Calculated properties

At the r2SCAN + Boltzmann transport level, AlB2-type TaB2 (remark: this method missed its lab check) shows a ρa(673 K), phonon-limited of 30.5 μΩ·cm, a ρph along the c axis at 673 K of 29.5 μΩ·cm and an average electrical resistivity over crystal directions at 673 K, phonon scattering only of 30.1 μΩ·cm. At the r2SCAN+SOC + Boltzmann transport level, RhSi in Pnma (remark: the same calculation in r2SCAN missed its lab check) shows a ρa(673 K), phonon-limited of 579 μΩ·cm, a b-axis phonon-limited resistivity at 673 K of 63.0 μΩ·cm, a ρph along the c axis at 673 K of 173 μΩ·cm and an average electrical resistivity over crystal directions at 673 K, phonon scattering only of 128 μΩ·cm. According to RPBE + Boltzmann transport, Ru2B3 in P63/mmc, No. 194 (remark: the same calculation in r2SCAN missed its lab check) has a ρa(673 K), phonon-limited of 12.8 μΩ·cm, a ρph along the c axis at 673 K of 26.0 μΩ·cm and an average electrical resistivity over crystal directions at 673 K, phonon scattering only of 15.4 μΩ·cm. According to RPBE + Boltzmann transport, D022 TaPd3 in I4/mmm (remark: the same calculation in r2SCAN missed its lab check) has a ρa(673 K), phonon-limited of 23.2 μΩ·cm, a ρph along the c axis at 673 K of 33.7 μΩ·cm and an average electrical resistivity over crystal directions at 673 K, phonon scattering only of 25.9 μΩ·cm. At the PBEsol + Boltzmann transport level, Ga2InAu2 in P63/mmc, No. 194 (remark: the same calculation in r2SCAN missed its lab check) shows a ρa(673 K), phonon-limited of 22.7 μΩ·cm, a ρph along the c axis at 673 K of 48.5 μΩ·cm and an average electrical resistivity over crystal directions at 673 K, phonon scattering only of 27.6 μΩ·cm.